Relaxed structures from a DFT study of interstitial H near the interface of amorphous La2O3 on amorphous SiO2

They can include metastable forms and reference structures, such as a clean host or a free molecule. Learned potentials proposed many of the starting structures, and made any amorphous part.

A periodic cell (HLa36O124Si35, charge -1), relaxed in r2SCAN:
196
Lattice="11 0 0 0 11 0 0 0 26.0342" pbc="T T T"
Si 1.357 3.873 0.125
La 4.899 10.408 0.076
O 5.716 8.04 0.298
O 0.943 8.153 0.288
La 1.317 0.816 0.45
O 7.398 10.798 0.575
O 9.953 0.435 0.815
La 8.699 2.952 0.809
O 2.73 3.328 0.872
La 10.304 6.423 0.932
O 0.115 3.252 0.955
O 3 10.398 1.06
La 2.788 7.02 1.408
O 6.106 3.255 1.543
O 8.766 4.955 2.212
O 5.359 10.54 2.42
La 7.222 8.96 2.493
O 0.879 6.09 2.62
O 9.501 8.272 2.579
La 6.439 5.307 2.804
O 1.239 0.842 2.876
O 8.571 2.006 2.87
O 4.08 5.712 2.927
La 10.02 0.015 3.309
La 6.314 1.516 3.446
La 2.669 3.807 3.359
O 2.687 8.283 3.408
La 3.101 10.617 3.494
O 4.02 2.16 4.05
O 6.361 7.473 4.05
La 9.587 3.87 4.263
La 0.152 7.54 4.26
O 7.85 10.254 4.361
O 6.928 4.014 4.542
O 0.952 3.583 4.917
La 3.972 7.143 4.978
O 0.247 9.807 4.976
O 10.054 1.608 5.056
O 3.529 4.892 5.571
O 9.988 5.781 5.621
O 6.246 1.411 5.773
La 1.143 1.449 5.911
O 2.958 10.621 5.929
O 1.792 7.329 6.134
La 7.353 8.557 6.108
La 5.286 3.492 6.2
La 8.394 1.026 6.516
La 1.417 5.065 6.804
O 5.178 8.198 6.876
La 1.256 9.398 7.091
O 8.699 3.15 7.525
O 10.538 0.231 7.717
O 7.309 10.293 7.657
La 4.784 10.597 7.707
O 1.399 2.756 7.789
La 8.787 5.638 7.774
O 8.908 7.974 7.757
O 6.248 5.011 7.976
O 4.947 2.063 8.269
O 10.885 5.248 8.612
O 2.632 10.308 8.637
O 2.89 5.298 8.812
La 4.754 6.789 9.022
La 6.93 3.045 9.241
La 9.29 9.855 9.162
La 10.443 2.816 9.273
La 3.08 2.84 9.459
O 4.992 9.246 9.801
O 8.622 1.365 9.982
O 8.569 4.551 10.099
O 0.242 8.781 10.417
La 1.175 6.006 10.459
O 1.083 3.635 10.713
La 2.555 9.791 10.811
O 3.107 7.322 10.905
O 6.129 6.634 10.974
O 2.629 1.208 11.101
O 8.468 9.788 11.38
O 6.437 2.775 11.534
O 3.987 3.905 11.566
La 6.322 8.912 11.602
La 7.905 5.392 12.097
La 8.201 1.143 12.201
Si 5.258 3.403 12.446
O 5.826 0.069 12.507
O 10.612 6.347 12.607
O 10.646 1.674 12.664
La 1.89 2.641 12.658
La 10.253 8.803 12.651
La 4.11 6.338 12.805
O 1.885 5.165 13.001
O 1.374 9.847 13.028
O 5.837 4.685 13.23
O 8.519 3.403 13.27
O 4.626 2.264 13.479
O 8.238 7.592 13.453
Si 5 0.686 13.729
Si 0.524 5.63 13.742
O 5.729 7.806 13.788
O 9.676 10.69 14.004
O 3.587 10.959 14.034
Si 10.586 0.993 14.147
O 2.94 7.984 14.205
Si 2.062 10.45 14.349
O 10.771 4.322 14.351
O 1.17 0.865 14.613
Si 9.372 3.521 14.615
Si 7.114 7.811 14.6
O 6.024 0.63 15
O 0.912 6.55 15.049
O 9.833 2.062 15.16
O 3.557 5.811 15.365
Si 2.431 7.08 15.383
O 7.276 9.258 15.351
O 8.467 4.302 15.72
H 1.95 9.797 15.65
O 7.267 6.68 15.784
Si 6.652 10.564 16.037
O 5.82 4.56 16.291
Si 7.326 5.2 16.421
Si 4.355 5.141 16.613
O 7.816 0.308 16.875
O 2.423 7.58 16.947
O 5.433 10.172 17.037
O 3.318 4.016 17.124
O 0.997 2.796 17.724
O 4.543 6.28 17.761
O 7.736 5.211 18.014
Si 8.308 1.147 18.14
O 9.919 1.288 18.157
O 7.63 2.616 18.218
Si 2.45 3.273 18.239
Si 3.407 7.352 18.212
O 3.336 1.986 18.627
Si 5.263 9.769 18.579
O 4.066 8.72 18.716
Si 10.806 2.485 18.781
Si 8.227 3.961 18.916
O 9.846 3.785 18.982
O 6.676 9.132 19.096
O 4.9 0.061 19.497
O 7.897 0.412 19.518
O 2.072 4.217 19.51
O 2.648 6.75 19.5
Si 3.782 1.137 19.914
Si 7.703 9.92 20.068
O 0.449 2.056 20.213
O 9.153 9.22 20.238
O 7.684 4.084 20.438
Si 2.532 5.45 20.44
O 2.487 0.365 20.498
O 4.364 2.208 20.992
O 3.938 4.92 21.064
Si 1.132 0.949 21.183
O 0.416 8.199 21.184
O 0.044 10.786 21.347
Si 10.312 9.36 21.376
O 6.94 10.036 21.476
O 1.52 5.881 21.646
Si 4.399 3.583 21.847
Si 7.471 3.809 22.007
Si 1.407 7.418 22.202
O 2.955 7.973 22.186
O 5.89 3.84 22.37
O 8.028 2.352 22.488
O 1.616 1.592 22.582
O 9.553 9.241 22.784
O 8.147 4.992 22.861
Si 6.336 10.05 22.933
O 4.781 9.637 23.065
O 3.475 3.402 23.172
Si 3.921 8.301 23.429
O 6.373 0.535 23.572
O 0.89 7.696 23.706
Si 2.47 2.243 23.792
O 4.976 7.151 23.825
Si 7.564 1.625 23.877
O 7.177 9.02 23.851
Si 8.753 8.649 24.024
O 8.962 7.075 24.175
Si 8.296 5.6 24.351
O 8.798 0.797 24.544
O 1.365 2.997 24.724
O 0.991 10.286 24.692
O 3.408 1.377 24.785
O 3.07 8.616 24.786
O 7.001 2.679 24.927
Si 1.363 8.77 24.906
O 6.844 5.841 25.081
O 9.231 4.81 25.345
Si 5.52 6.775 25.337
O 9.224 9.292 25.423
La 4.87 3.471 25.732
Si 8.834 10.815 25.886
O 1.352 5.449 25.98
O 4.484 5.751 26.019

A periodic cell (HLa36O124Si35, charge -1), relaxed in r2SCAN:
196
Lattice="11 0 0 0 11 0 0 0 26.0342" pbc="T T T"
Si 1.365 3.88 0.073
La 4.903 10.433 0.079
O 5.72 8.084 0.253
O 0.968 8.173 0.303
La 1.33 0.848 0.464
O 7.41 10.805 0.568
O 9.975 0.403 0.816
La 8.713 2.974 0.776
O 2.731 3.332 0.834
O 0.119 3.269 0.906
La 10.322 6.438 0.911
O 3.011 10.443 1.086
La 2.812 7.001 1.393
O 6.111 3.245 1.519
O 8.777 4.96 2.183
O 5.376 10.534 2.429
O 9.518 8.258 2.547
La 7.24 8.953 2.465
O 0.902 6.087 2.586
O 8.603 2.023 2.836
La 6.451 5.293 2.785
O 1.279 0.902 2.908
O 4.086 5.68 2.915
La 10.043 0.019 3.304
La 2.687 3.768 3.346
La 6.355 1.501 3.435
O 2.735 8.275 3.391
La 3.113 10.617 3.507
O 4.059 2.141 4.045
O 6.381 7.455 4.013
La 9.601 3.872 4.237
La 0.185 7.545 4.23
O 7.888 10.245 4.327
O 6.953 4.024 4.54
O 0.96 3.596 4.898
O 0.312 9.803 4.915
La 3.999 7.102 4.96
O 10.058 1.61 5.053
O 3.546 4.856 5.577
O 9.995 5.778 5.618
O 6.309 1.41 5.758
La 1.162 1.451 5.891
O 2.951 10.694 6.003
O 1.804 7.307 6.081
La 7.396 8.534 6.074
La 5.318 3.462 6.199
La 8.441 1.007 6.543
La 1.41 5.073 6.783
O 5.225 8.177 6.822
La 1.289 9.361 7.11
O 8.711 3.12 7.563
O 7.333 10.269 7.623
O 10.587 0.117 7.706
La 4.835 10.541 7.708
O 1.415 2.763 7.787
La 8.782 5.596 7.768
O 8.87 7.923 7.784
O 6.252 4.963 8.024
O 4.967 2.022 8.277
O 10.888 5.252 8.613
O 2.796 9.863 8.678
O 2.895 5.385 8.816
La 4.806 6.82 9.031
La 9.286 9.796 9.189
La 10.497 2.839 9.324
La 6.957 2.974 9.269
La 3.116 2.943 9.424
O 5.224 9.127 9.762
O 8.708 1.334 9.98
O 8.575 4.494 10.13
La 1.174 6.091 10.439
O 0.157 8.643 10.455
O 1.135 3.706 10.719
O 2.568 1.215 10.933
La 2.782 9.818 10.933
O 6.117 6.562 11.074
O 3.196 7.301 11.063
O 8.469 9.808 11.432
O 6.431 2.466 11.56
O 4.065 3.798 11.581
La 6.347 8.851 11.683
La 7.979 5.377 12.115
La 8.364 1.126 12.221
O 4.87 10.585 12.392
Si 5.301 3.191 12.458
O 10.683 1.689 12.636
La 1.936 2.555 12.633
O 10.678 6.297 12.564
La 10.332 8.787 12.662
La 4.213 6.146 12.788
O 1.935 5.07 13.117
O 1.497 9.781 13.05
O 5.912 4.475 13.22
O 8.628 3.43 13.259
O 4.584 2.06 13.442
O 8.251 7.566 13.397
Si 4.772 0.442 13.741
Si 0.569 5.646 13.756
O 5.746 7.675 13.876
O 9.704 10.722 13.959
Si 10.674 0.987 14.138
O 1.227 0.821 14.531
O 10.714 4.504 14.539
Si 2.085 10.177 14.545
O 3.529 0.006 14.64
O 6.218 0.328 14.553
Si 7.179 7.728 14.605
Si 9.402 3.535 14.656
O 2.928 8.573 14.711
O 0.98 6.787 14.878
O 9.932 2.084 15.136
O 3.575 6.13 15.337
O 7.413 9.139 15.397
Si 2.388 7.318 15.507
O 8.363 4.128 15.763
O 7.418 6.592 15.751
H 1.305 9.871 15.774
Si 6.771 10.529 15.866
O 5.729 4.667 16.243
Si 7.294 5.14 16.416
Si 4.3 5.326 16.573
O 7.875 0.418 16.653
O 5.539 10.284 16.894
O 3.192 4.227 16.992
O 2.23 7.493 17.124
O 0.99 2.889 17.704
O 4.52 6.402 17.768
Si 8.333 1.159 18
O 7.657 5.182 18.014
O 9.939 1.337 18.085
O 7.611 2.6 18.174
Si 2.42 3.463 18.173
Si 3.378 7.452 18.269
Si 5.262 9.885 18.426
O 4.002 8.902 18.516
O 3.398 2.257 18.601
Si 10.796 2.539 18.743
Si 8.183 3.937 18.902
O 9.804 3.812 18.956
O 6.594 9.158 19.046
O 4.904 0.207 19.3
O 7.915 0.356 19.332
O 2.029 4.443 19.412
O 2.805 6.916 19.668
Si 3.805 1.266 19.8
Si 7.66 9.928 19.996
O 0.44 2.134 20.184
O 9.095 9.208 20.232
O 2.495 0.476 20.329
O 7.636 4.039 20.42
Si 2.558 5.54 20.468
O 4.412 2.21 20.977
Si 1.149 0.986 21.089
O 3.925 4.896 21.057
O 0.373 8.203 21.184
O 0.075 10.797 21.19
Si 10.297 9.399 21.324
O 6.897 10.158 21.397
O 1.538 5.93 21.678
Si 4.409 3.575 21.844
Si 7.465 3.798 21.999
Si 1.386 7.47 22.218
O 2.917 8.064 22.198
O 5.89 3.854 22.392
O 1.645 1.551 22.522
O 8.027 2.342 22.476
O 8.172 4.984 22.819
O 9.586 9.377 22.764
Si 6.34 10.078 22.878
O 4.788 9.668 23.038
O 3.477 3.376 23.157
Si 3.908 8.355 23.426
O 6.396 0.529 23.589
O 0.876 7.748 23.723
O 7.197 9.003 23.727
Si 2.469 2.209 23.758
O 4.936 7.175 23.807
Si 7.578 1.631 23.877
Si 8.777 8.681 23.948
O 9.021 7.105 24.026
Si 8.334 5.65 24.283
O 8.82 0.827 24.559
O 1.364 2.978 24.683
O 0.978 10.324 24.72
O 3.403 1.353 24.762
O 3.074 8.678 24.792
O 7.01 2.697 24.912
Si 1.366 8.811 24.924
O 6.89 5.937 25.003
O 9.242 4.866 25.31
Si 5.541 6.811 25.298
O 9.195 9.287 25.383
La 4.875 3.472 25.708
O 1.376 5.456 25.925
Si 8.847 10.813 25.88
O 4.554 5.759 26.015

A periodic cell (HLa36O124Si35, charge -1), relaxed in r2SCAN:
196
Lattice="11 0 0 0 11 0 0 0 26.0342" pbc="T T T"
O 4.605 5.801 0.021
Si 1.37 3.917 0.067
La 4.893 10.481 0.1
O 5.748 8.138 0.254
O 0.965 8.213 0.336
La 1.326 0.895 0.493
O 7.411 10.843 0.588
O 9.98 0.424 0.84
La 8.715 3.022 0.784
O 2.731 3.372 0.84
O 0.12 3.304 0.893
La 10.314 6.477 0.919
O 3.002 10.492 1.119
La 2.805 7.017 1.415
O 6.099 3.271 1.532
O 8.765 4.995 2.185
O 5.366 10.559 2.444
La 7.226 8.981 2.462
O 0.884 6.12 2.593
O 9.499 8.286 2.556
O 8.599 2.061 2.84
La 6.43 5.328 2.79
O 1.273 0.943 2.941
O 4.063 5.688 2.938
La 10.028 0.042 3.316
La 6.348 1.53 3.437
La 2.674 3.77 3.359
O 2.724 8.296 3.406
La 3.105 10.64 3.527
O 6.338 7.488 4.013
O 4.029 2.124 4.05
La 0.162 7.574 4.245
La 9.579 3.895 4.253
O 7.869 10.283 4.325
O 6.933 4.075 4.552
O 0.936 3.613 4.894
O 0.305 9.832 4.922
La 3.956 7.103 4.985
O 10.04 1.629 5.071
O 3.514 4.856 5.602
O 9.994 5.775 5.646
O 6.315 1.458 5.748
La 1.154 1.468 5.88
O 1.764 7.324 6.087
La 7.31 8.556 6.064
O 2.922 10.712 6.08
La 5.314 3.487 6.225
La 8.42 0.997 6.543
La 1.353 5.092 6.783
O 5.158 8.184 6.859
La 1.256 9.373 7.151
O 8.675 3.099 7.585
O 7.252 10.29 7.639
O 10.537 0.079 7.741
O 8.746 7.905 7.731
O 1.407 2.773 7.781
La 8.732 5.587 7.804
La 4.772 10.545 7.764
O 6.197 4.936 8.062
O 4.943 2.013 8.294
O 10.847 5.219 8.623
O 2.833 5.447 8.845
O 2.748 9.749 8.774
La 4.739 6.849 9.077
La 9.165 9.75 9.181
La 10.484 2.814 9.312
La 6.946 2.927 9.302
La 3.116 3.033 9.4
O 5.178 9.18 9.845
O 8.72 1.344 10.056
O 8.541 4.487 10.136
O 10.761 8.308 10.399
La 1.071 6.12 10.461
O 2.609 1.243 10.803
O 1.104 3.687 10.758
La 2.964 9.931 11.023
O 6.056 6.503 11.108
O 3.165 7.301 11.132
O 8.375 9.8 11.427
O 6.461 2.499 11.617
O 4.081 3.772 11.642
La 6.319 8.79 11.77
La 7.953 5.267 12.145
La 8.297 1.068 12.316
Si 5.316 3.168 12.537
La 1.994 2.51 12.613
La 10.112 8.649 12.61
O 5.006 10.533 12.562
O 10.632 6.197 12.679
La 4.178 6.08 12.785
O 10.961 1.374 12.949
O 1.308 9.396 12.91
O 8.832 3.324 13.258
O 5.937 4.461 13.284
O 1.932 5.016 13.261
O 8.102 7.495 13.358
O 4.618 2.073 13.54
O 2.894 0.262 13.619
Si 4.713 0.434 13.904
Si 0.561 5.604 13.871
O 5.637 7.648 13.97
O 9.389 10.664 14.003
Si 1.898 10.131 14.211
Si 10.535 0.724 14.38
O 6.474 0.42 14.469
Si 7.101 7.693 14.635
Si 9.463 3.455 14.727
O 10.736 4.485 14.732
O 0.958 6.843 14.923
O 2.595 8.936 15.116
O 0.779 10.931 15.104
H 4.361 0.076 15.28
O 9.991 2.008 15.277
O 3.542 6.386 15.379
O 7.405 9.094 15.396
O 8.286 4.043 15.707
O 7.454 6.552 15.741
Si 2.272 7.445 15.65
Si 6.933 10.589 15.788
O 5.66 4.748 16.194
Si 7.261 5.096 16.378
Si 4.263 5.458 16.553
O 8.096 0.348 16.651
O 3.135 4.355 16.922
O 5.732 10.407 16.896
O 2.162 7.505 17.273
O 1.021 2.958 17.748
O 4.517 6.468 17.794
Si 8.429 1.131 18.006
O 7.615 5.129 17.977
O 7.675 2.562 18.138
O 10.026 1.345 18.182
Si 2.439 3.599 18.163
Si 3.411 7.541 18.322
O 4.036 9.009 18.387
Si 5.322 9.977 18.378
O 3.459 2.434 18.614
Si 10.834 2.602 18.793
Si 8.182 3.914 18.882
O 9.808 3.854 18.95
O 6.575 9.192 19.092
O 4.909 0.297 19.238
O 7.944 0.364 19.336
O 2.055 4.629 19.363
Si 3.829 1.361 19.763
O 2.945 7.05 19.775
Si 7.655 9.957 20.027
O 2.498 0.578 20.258
O 0.475 2.257 20.252
O 9.087 9.233 20.283
O 7.633 4.016 20.402
Si 2.608 5.641 20.491
O 4.441 2.24 20.987
Si 1.177 1.049 21.086
O 3.932 4.917 21.075
O 0.385 8.272 21.213
O 0.092 10.863 21.152
Si 10.309 9.469 21.342
O 6.88 10.232 21.415
O 1.572 6.011 21.692
Si 4.431 3.601 21.858
Si 7.484 3.823 21.992
Si 1.396 7.542 22.25
O 2.914 8.161 22.242
O 5.912 3.892 22.398
O 1.701 1.543 22.535
O 8.047 2.375 22.493
O 8.196 5.021 22.793
O 9.623 9.475 22.796
Si 6.349 10.132 22.904
O 4.799 9.725 23.102
O 3.507 3.392 23.174
Si 3.91 8.414 23.471
O 6.412 0.577 23.624
O 7.219 9.041 23.715
Si 2.496 2.227 23.775
O 4.922 7.215 23.83
O 0.882 7.797 23.757
Si 7.594 1.679 23.899
Si 8.8 8.732 23.945
O 9.047 7.155 23.981
Si 8.356 5.701 24.256
O 8.831 0.875 24.591
O 1.383 3.008 24.679
O 3.423 1.381 24.794
O 3.079 8.722 24.842
O 0.985 10.369 24.753
O 7.024 2.755 24.923
O 6.914 6.003 24.972
Si 1.369 8.856 24.962
O 9.252 4.92 25.296
Si 5.565 6.859 25.308
O 9.19 9.32 25.396
La 4.88 3.511 25.719
O 1.382 5.493 25.924
Si 8.849 10.847 25.901

A periodic cell (HLa36O124Si35, charge +1), relaxed in r2SCAN:
196
Lattice="11 0 0 0 11 0 0 0 26.0342" pbc="T T T"
Si 1.35 3.894 0.059
La 4.91 10.426 0.089
O 5.706 8.073 0.256
O 0.946 8.208 0.344
La 1.334 0.869 0.49
O 7.412 10.804 0.57
O 9.974 0.421 0.804
La 8.71 2.984 0.768
O 2.72 3.343 0.812
O 0.109 3.29 0.903
La 10.318 6.447 0.898
O 3.014 10.447 1.09
La 2.81 7.014 1.378
O 6.106 3.255 1.533
O 8.774 4.977 2.17
O 5.384 10.538 2.436
La 7.255 8.96 2.473
O 0.9 6.086 2.574
O 9.525 8.29 2.563
O 8.6 2.029 2.834
La 6.47 5.3 2.813
O 1.295 0.926 2.927
O 4.109 5.715 2.906
La 10.048 0.03 3.282
La 2.723 3.808 3.314
La 6.354 1.514 3.434
O 2.716 8.277 3.384
La 3.131 10.601 3.489
O 6.407 7.47 4.037
O 4.065 2.184 4.075
La 9.649 3.896 4.195
La 0.211 7.567 4.207
O 7.911 10.265 4.352
O 6.973 4.008 4.56
O 0.999 3.638 4.86
O 0.337 9.842 4.905
O 10.104 1.644 5.031
La 4.02 7.134 4.955
O 3.584 4.904 5.585
O 10.02 5.777 5.617
O 6.28 1.376 5.776
La 1.23 1.484 5.78
O 3.008 10.678 5.972
O 1.82 7.342 6.085
La 7.421 8.533 6.081
La 5.324 3.456 6.19
La 8.449 0.996 6.465
La 1.438 5.104 6.748
O 5.262 8.168 6.853
La 1.307 9.416 7.062
O 8.723 3.086 7.582
O 10.586 0.179 7.732
O 1.508 2.766 7.714
O 7.383 10.291 7.654
La 4.859 10.565 7.67
La 8.802 5.594 7.753
O 8.894 7.92 7.795
O 6.26 4.946 8.056
O 5.009 2.017 8.304
O 10.908 5.212 8.589
O 2.792 9.948 8.656
O 2.899 5.395 8.841
La 4.833 6.795 9.008
La 10.566 2.771 9.163
La 9.305 9.816 9.169
La 7.007 2.963 9.273
La 3.162 2.948 9.38
O 5.175 9.131 9.786
O 8.862 1.35 10.053
O 8.564 4.535 10.133
La 1.152 6.076 10.416
O 0.152 8.587 10.532
O 1.129 3.677 10.732
O 2.605 1.225 10.922
La 2.816 9.811 10.872
O 6.12 6.574 11.109
O 3.176 7.285 11.102
O 8.501 9.818 11.437
O 4.159 3.817 11.538
O 6.521 2.43 11.6
La 6.354 8.864 11.661
La 8.03 5.351 12.118
La 8.509 1.142 12.241
Si 5.375 3.195 12.437
O 4.814 10.549 12.428
La 1.97 2.594 12.566
O 10.637 6.246 12.637
La 4.238 6.113 12.738
La 10.285 8.756 12.661
O 10.987 1.452 13.029
O 1.563 9.72 13.1
O 5.985 4.463 13.229
O 1.938 5.064 13.216
O 8.837 3.372 13.267
O 4.6 2.1 13.415
O 8.173 7.601 13.378
Si 4.734 0.49 13.705
Si 0.555 5.63 13.822
O 5.651 7.722 13.891
O 9.496 10.685 14.074
O 3.361 0.215 14.537
Si 10.593 0.789 14.466
Si 2.06 10.226 14.531
O 6.113 0.337 14.602
Si 7.102 7.741 14.589
Si 9.46 3.498 14.736
O 10.749 4.513 14.708
O 0.932 6.865 14.887
O 0.89 0.134 15.241
O 9.964 2.06 15.33
O 3.505 6.361 15.41
O 2.512 8.92 15.411
O 7.325 9.12 15.438
O 8.285 4.088 15.721
O 7.366 6.572 15.699
Si 2.204 7.381 15.726
Si 6.712 10.525 15.877
O 5.626 4.718 16.203
Si 7.232 5.126 16.363
Si 4.242 5.447 16.567
O 7.818 0.407 16.672
O 5.455 10.314 16.903
O 3.125 4.292 16.953
O 2.06 7.3 17.348
H 4.131 2.229 17.756
O 0.964 2.878 17.795
O 4.463 6.407 17.849
Si 8.269 1.143 18.026
O 7.557 5.161 17.97
O 9.878 1.33 18.148
O 7.538 2.584 18.18
Si 2.325 3.613 18.154
Si 3.308 7.43 18.384
Si 5.199 9.851 18.416
O 3.474 2.308 18.467
O 3.901 8.912 18.495
Si 10.703 2.553 18.798
O 9.734 3.846 18.898
Si 8.105 3.944 18.882
O 6.519 9.134 19.038
O 4.827 0.212 19.267
O 7.819 0.335 19.34
O 2.09 4.45 19.487
Si 3.776 1.248 19.842
O 2.828 6.939 19.819
Si 7.598 9.895 20.003
O 2.361 0.624 20.191
O 9.046 9.201 20.221
O 0.305 2.208 20.267
O 7.591 4.039 20.407
Si 2.561 5.565 20.598
O 4.353 2.279 20.905
Si 1.047 1.028 21.107
O 3.935 4.93 21.146
O 0.041 10.788 21.147
O 0.321 8.193 21.213
Si 10.245 9.393 21.323
O 6.81 10.1 21.387
O 1.497 5.928 21.759
Si 4.406 3.585 21.891
Si 7.473 3.789 21.997
O 2.853 8.09 22.241
Si 1.326 7.488 22.279
O 5.896 3.793 22.403
O 1.649 1.518 22.513
O 8.053 2.34 22.462
O 8.159 4.991 22.797
O 9.528 9.413 22.753
Si 6.299 10.082 22.892
O 4.74 9.691 23.067
O 3.457 3.339 23.161
O 6.379 0.559 23.539
Si 3.868 8.369 23.458
Si 2.446 2.181 23.78
O 4.909 7.192 23.802
O 0.811 7.779 23.772
O 7.162 9.033 23.758
Si 7.581 1.631 23.864
O 8.981 7.12 23.987
Si 8.746 8.696 23.951
Si 8.314 5.66 24.267
O 8.807 0.807 24.541
O 1.338 2.97 24.673
O 0.969 10.355 24.732
O 3.385 1.331 24.77
O 3.041 8.672 24.828
O 7.017 2.699 24.899
O 6.862 5.928 24.976
Si 1.336 8.842 24.963
O 9.229 4.886 25.293
Si 5.521 6.809 25.29
O 9.195 9.284 25.383
La 4.883 3.475 25.725
O 1.362 5.469 25.899
Si 8.847 10.814 25.876
O 4.528 5.753 25.99

A periodic cell (HLa36O124Si35, charge +1), relaxed in r2SCAN:
196
Lattice="11 0 0 0 11 0 0 0 26.0342" pbc="T T T"
La 4.886 10.459 0.042
Si 1.337 3.89 0.058
O 5.686 8.107 0.26
O 0.9 8.203 0.324
La 1.317 0.86 0.474
O 7.39 10.829 0.544
O 9.947 0.447 0.804
La 8.682 2.98 0.754
O 2.708 3.35 0.82
O 0.088 3.296 0.904
La 10.303 6.439 0.874
O 3 10.424 1.08
La 2.783 7.064 1.363
O 6.065 3.289 1.536
O 8.758 4.988 2.163
O 5.377 10.587 2.427
La 7.233 9.005 2.465
O 0.878 6.109 2.569
O 9.506 8.334 2.582
O 8.567 2.042 2.846
La 6.451 5.338 2.788
O 1.272 0.907 2.934
O 4.096 5.772 2.916
La 10.026 0.043 3.274
La 2.729 3.87 3.287
La 6.312 1.57 3.424
O 2.67 8.3 3.39
La 3.144 10.607 3.456
O 6.392 7.508 4.034
O 3.996 2.207 4.107
La 9.645 3.925 4.17
La 0.191 7.589 4.201
O 7.899 10.28 4.38
O 6.928 4.036 4.547
O 1.001 3.694 4.827
O 0.276 9.862 4.943
O 10.123 1.685 5.028
La 4.005 7.174 4.957
O 3.587 4.955 5.605
O 9.983 5.789 5.627
La 1.279 1.526 5.678
O 6.254 1.399 5.776
O 3.02 10.658 5.939
O 1.796 7.373 6.109
La 7.435 8.516 6.075
La 5.319 3.49 6.205
La 8.432 0.996 6.416
La 1.435 5.122 6.745
O 5.279 8.165 6.865
La 1.301 9.467 7.049
O 8.693 3.058 7.623
O 7.4 10.301 7.645
La 4.869 10.575 7.636
O 1.541 2.754 7.662
O 10.555 0.235 7.8
La 8.799 5.583 7.783
O 8.873 7.91 7.847
O 6.249 4.94 8.082
O 5.027 2.008 8.323
O 10.905 5.178 8.592
O 2.804 10.031 8.635
O 2.903 5.369 8.856
La 4.842 6.772 9.01
La 10.579 2.681 9.091
La 9.287 9.833 9.172
La 7.007 2.945 9.321
La 3.159 2.902 9.365
O 5.165 9.122 9.803
O 8.861 1.357 10.104
O 8.512 4.557 10.171
La 1.17 6.031 10.418
O 0.234 8.642 10.573
O 1.114 3.643 10.706
La 2.808 9.788 10.834
O 2.598 1.207 10.934
O 6.119 6.569 11.139
O 3.187 7.253 11.114
O 8.528 9.812 11.467
O 4.137 3.755 11.565
O 6.465 2.294 11.664
La 6.367 8.842 11.655
La 8.04 5.353 12.159
La 8.54 1.123 12.279
La 1.927 2.61 12.537
Si 5.349 3.138 12.463
O 4.782 10.516 12.476
O 10.637 6.257 12.651
La 10.321 8.752 12.666
La 4.251 6.101 12.763
O 10.98 1.414 13.008
O 1.726 9.764 13.147
O 5.981 4.408 13.222
O 1.937 5.078 13.172
O 8.847 3.351 13.27
O 8.188 7.633 13.362
O 4.547 2.047 13.487
Si 4.887 0.478 13.708
Si 0.565 5.625 13.822
O 5.674 7.748 13.902
O 9.642 10.602 14.174
Si 10.665 0.792 14.481
O 6.28 0.343 14.557
Si 7.132 7.743 14.591
Si 2.097 10.165 14.619
Si 9.475 3.483 14.739
O 10.775 4.481 14.678
O 3.663 10.964 14.84
O 0.944 6.837 14.909
O 1.073 0.276 15.214
O 9.988 2.04 15.32
O 3.524 6.358 15.423
O 2.435 8.889 15.542
O 7.366 9.108 15.473
O 8.308 4.074 15.717
O 7.422 6.55 15.656
H 4.114 10.693 15.701
Si 2.201 7.305 15.8
Si 6.784 10.524 15.897
O 5.655 4.728 16.166
Si 7.251 5.119 16.359
Si 4.25 5.392 16.583
O 7.81 0.377 16.786
O 5.375 10.34 16.759
O 3.114 4.287 16.925
O 2.081 7.22 17.413
O 0.95 2.921 17.745
O 4.513 6.375 17.844
O 7.596 5.184 17.954
Si 8.28 1.177 18.115
O 9.889 1.349 18.179
O 7.559 2.619 18.193
Si 2.366 3.569 18.173
Si 5.167 9.916 18.344
Si 3.372 7.392 18.406
O 3.932 8.897 18.39
O 3.38 2.404 18.641
Si 10.751 2.583 18.791
O 9.751 3.856 18.939
Si 8.129 3.976 18.894
O 6.559 9.254 18.868
O 4.79 0.243 19.175
O 1.975 4.618 19.351
O 7.83 0.414 19.46
Si 3.739 1.313 19.775
O 2.977 6.967 19.883
Si 7.574 9.917 19.974
O 0.394 2.213 20.239
O 9.024 9.22 20.192
O 2.41 0.527 20.252
O 7.585 4.105 20.405
Si 2.539 5.557 20.543
O 4.406 2.134 21.003
Si 1.092 1.008 21.086
O 3.844 4.785 21.084
O 0.008 10.822 21.142
O 0.319 8.227 21.18
Si 10.231 9.418 21.291
O 6.706 9.95 21.328
O 1.502 5.967 21.724
Si 4.393 3.5 21.873
Si 7.444 3.845 21.988
Si 1.324 7.516 22.242
O 2.841 8.143 22.248
O 5.87 3.832 22.389
O 1.637 1.508 22.525
O 8.06 2.415 22.467
O 9.507 9.4 22.723
O 8.112 5.057 22.798
Si 6.285 10.061 22.86
O 3.484 3.306 23.198
O 4.731 9.713 23.152
O 6.423 0.559 23.438
Si 3.846 8.381 23.473
O 0.79 7.79 23.74
O 7.156 9.032 23.747
Si 7.574 1.655 23.831
Si 2.442 2.161 23.779
O 4.886 7.199 23.814
Si 8.74 8.708 23.943
O 8.981 7.135 24.055
Si 8.286 5.679 24.279
O 8.806 0.856 24.536
O 1.339 2.955 24.685
O 0.947 10.356 24.735
O 3.364 1.307 24.797
O 3.008 8.657 24.846
O 6.962 2.672 24.897
Si 1.304 8.837 24.943
O 6.842 5.946 25.008
O 9.193 4.868 25.289
Si 5.501 6.835 25.303
O 9.19 9.326 25.362
La 4.856 3.509 25.688
O 1.347 5.466 25.902
Si 8.829 10.846 25.856
O 4.511 5.785 26.02
